ordered Hf0.5Zr0.5SnSe2Te2 (C2/m) | HISS (remark: doubtful: it includes the strain energy of another functional's geometry) | mixing enthalpy with respect to P-3m1 HfSnSe2Te2 and P-3m1 ZrSnSe2Te2 0.057 meV/atom